DFT results

* amorphous indium gallium zinc oxide with an atomic ratio of In:Ga:Zn = 4:1:1, H on metal at an O vacancy holding two H (charge +2): r²SCAN (remark: such values missed their lab check, which had only other elements; a learned potential made the glass; some sites include a lasting rearrangement of the glass) arithmetic mean of the ²H C_Q magnitudes at 4 sites 0.031 MHz, lower end of the range of ²H C_Q magnitudes at 4 sites 0.017 MHz, largest ²H NMR quadrupolar coupling magnitude C_Q in a set of 4 sites 0.050 MHz, standard deviation (1σ) of the magnitude of the ²H quadrupolar coupling constant C_Q over 4 sites 0.014 MHz
* β-Si3N4, P on the Si site next to a N monovacancy, charge -1, spin 1/2, on the N site with 3 Si at a mean 1.74 Å, about C1 symmetry, nucleus: Si with 4 N at 1.73 to 1.74 Å, 3.14 Å from the atom with the most spin: r2SCAN on HSE06 geometries (remark: this charge is never the stable one) Voronoi atomic spin population ρ 0.010 electrons
* WI3* → WI2* + I* on the Si-terminated tetragonal WSi2(112) surface: rev-vdW-DF2 (remark: this method missed its lab check) forward barrier E_a,fwd, referenced to the adsorbed reactant 0.06 eV
* oxygen atom at a regular site near the amorphous SiO2/amorphous InGaZnO4 interface, 2.2 Å into the amorphous InGaZnO4 from interface 1, total charge +1, reaction: O-H → H on another O, sought towards the channel's middle: HISS + transition-state theory with a kT/h prefactor (remark: one path at one site in one model; the products have a lower arrangement; not checked against measurements) log10(k_reverse [s⁻¹]) at 125 °C, incl. ZPE 8.3, log10(k_reverse [s⁻¹]) at 400 °C, incl. ZPE 10.4
* the reaction Al(N(CH3)2)2* + CoCl2* → Al(N(CH3)2)2Cl* + CoCl* on Al/Co-terminated CoAl(110): RPBE//rev-vdW-DF2 (remark: this method puts whole depositions too far uphill; the program warned about an electronic state) reaction energy with each species adsorbed separately -0.90 eV
* non-crystalline ZrSiO4, reaction Si-O + H2O → Si-OH + H-O of one molecule with one Si-O bond, mean over 3 typical bonds: r2SCAN on r2SCAN+rVV10 geometries (remark: the same calculation in r2SCAN+rVV10 missed its lab check on reaction energies; a learned potential made the glass; the search is unsure in glasses with a metal; at some sites the attacked bond doesn't fully break) reaction energy ΔE referenced to the isolated molecule and the bare glass, negative if favorable 0.43 eV
* SiO2 on 4H-SiC(11-20), added F atom (bonded to 1 Si at 1.58 Å; 0.6 Å into the amorphous SiO2 from the interface) at a Si dangling bond (backed by three C) with added F (charge +1; spin moment 1 μB; at the interface) in a stack: PBEsol ΔSCF on HSE06 geometries (remark: atoms' shifts narrowly missed their lab check; one small model of the interface; the mean of any spin-split line; includes a wider rearrangement of the stack) F 1s binding energy relative to the 4H-SiC valence band maximum, calibrated to one measured line 685.30 eV
* Ru_Nb defect 0.7 Å beneath the Si-terminated (10-12) surface of NbSi2: r2SCAN+rVV10 on rescaled rev-vdW-DF2 geometries (remark: the same calculation in rev-vdW-DF2 missed its lab check on pure metals) E_sub (Ru replacing Nb, solid Ru and Nb as references) -0.18 eV, solute segregation energy (zero at the corresponding site 4.1 Å deep, negative where this site is more stable) -0.96 eV
* [Bi(C5H7O2)(H2O)6]²⁺(aq), square antiprismatic, singlet, ligand bound by 2 carbonyl O; ligand, in any protonation state: acetylacetonate: B3LYP-D4/C-PCM with no outer waters harmonic wavenumber of the highest-frequency mode 3836 cm⁻¹
* zinc-blende InP in F-43m, Li on In's site, in its lowest form at each charge: DD-r2SCAN trace of the relaxation volume tensor for q = -2, E_F at the VBM -7.9 Å^3, ΔV_rel (q = -2, E_F = E_C) -36.0 Å^3, formation energy shift per percent of tensile biaxial (001) strain, q = -2, at E_F = E_V 32 meV/%, strain derivative of the defect formation energy under uniaxial tension along [110], charge state -2, Fermi level at the VBM 16 meV/%
* amorphous InGaZnO4 (a-InGaZnO4), O atom (bonded to 1 In, 2 Ga and 1 Zn; 2.88 Å from the defect) at an O vacancy holding one H (charge +1; as H on metal; the missing O was bonded to 2 In, 1 Ga and 1 Zn; nearest metals In at 2.0 Å, Zn at 2.1 Å, Ga at 2.2 Å, In at 2.8 Å and Zn at 3.2 Å): r²SCAN (remark: such values missed their lab check; a learned potential made the glass) ¹⁷O quadrupolar coupling constant C_Q -2.75 MHz, asymmetry parameter of the nuclear quadrupole interaction 0.76
* gas-phase reaction S(NEtMe)2 → SH(NEtMe) + MeN=CHMe: ωB97M-V//PBE0-D3(BJ) (remark: not checked against measurements) heat of reaction at 298 K (ΔH, negative if exothermic) 38.0 kJ mol⁻¹, ΔG_r at 298 K and 1 bar -16 kJ mol⁻¹, ΔG_r at 500 K and 1 bar -56 kJ mol⁻¹, ΔG_r at 700 K and 1 bar -95 kJ mol⁻¹
* amorphous indium zinc oxide with an atomic In:Zn ratio of 1:5, O atom (bonded to 1 In and 3 Zn; 2.76 Å from the defect) at an O vacancy (charge +2; the missing O was bonded to 4 Zn; nearest metals Zn at 2.0 Å, Zn at 2.4 Å, Zn at 2.4 Å, Zn at 2.5 Å and Zn at 3.2 Å): HSE06 on r2SCAN geometries (remark: such values missed their lab check; a learned potential made the glass; includes a lasting rearrangement of the glass) ¹⁷O quadrupolar coupling constant C_Q -1.07 MHz
* monoclinic HfO2(010) between TiN(001) electrodes, added O atom (bonded to 5 Ti at 2.12 to 2.22 Å; in the electrode's outer plane) at O on N's site (in the electrode's outer plane) in a stack: PBEsol ΔSCF on r2SCAN geometries (remark: atoms' shifts narrowly missed their lab check; one small model of the interface; the stack has a lower, rebuilt form; the oxide's binding energies are probably too high) O 1s CEBE (zero at E_F, scale calibrated to one measured line) 530.92 eV
* gas-phase protolytic ligand exchange between WF6 and (CH3)3CNH2 forming W((CH3)3CNH)F5 and HF: r2SCAN-D4//ωB97X-D3(BJ) (remark: the same calculation in ωB97M-V missed its lab check on transition metals' reaction enthalpies) heat of reaction ΔH at 298 K 40.6 kJ mol⁻¹
* gas-phase ion-pair formation e⁻ + GeCl3(NEtMe) → GeCl3⁻ + NEtMe⁺ (rearranged) + e⁻: ωB97M-V//ωB97X-D3(BJ) (remark: not checked against measurements) thermochemical threshold E_th(0 K) 4.35 eV